Compound  Space group  System  Functional  Result
W8N12H  Cm  spin polarisation off  r2SCAN  formation energy -0.53 eV per atom
Mg8Zn9Al3  Im-3  -  r2SCAN  density ρ 4.21 g cm⁻³; decomposition energy (negative if stable) -10 meV/atom; energy of cohesion 2.01 eV per atom; DOS at the Fermi level 0.18 per eV per atom
In2VO5  Pna21  -  r²SCAN+U  energy to create one oxygen vacancy on a crystal facet 3.51 eV
AgInSeS  I212121  -  HSE06  computed direct band gap 1.23 eV; computed band gap in the presence of spin-orbit coupling 1.21 eV
Ge3Si5  Pmma  -  HSE06  computed direct band gap 0.76 eV; computed band gap in the presence of spin-orbit coupling 0.70 eV
BiNiO(AsO4)  P-1  (100) face  r2SCAN  specific surface energy 0.53 J/m²
Ag23SnTcSb7O32  C2  -  r2SCAN  largest atomic magnetic moment 1.67 Bohr magnetons; magnetic polarization J 0.00 T; FM stabilisation energy against the most favourable competing order -8 meV per magnetic atom
RhBiSb  P21/c  (100) face, sites: 1  RPA, on RPBE's structures  O adsorption energy (RPA) 1.14 eV; OH adsorption energy E_ads calculated within the random-phase approximation (RPA) 0.52 eV; RPA adsorption energy of O relative to that of OH 0.62 eV
Ta4Pt3Se6S8  P-3  (0001) surface  RPBE  ΔE_C (RPBE) 4.43 eV; CH3 adsorption energy (RPBE) 0.72 eV; relative adsorption energy Ead(C) − Ead(CH3) at the RPBE level 3.71 eV
GaZr4N4  P4mm  -  r2SCAN  B0 185 GPa
CoNiAs2  Pmma  -  r2SCAN  volume 13.8 Å³ per atom
Ca6N2Te3  R-3c  (11-20) face  r²SCAN+rVV10  specific surface energy 0.72 J/m²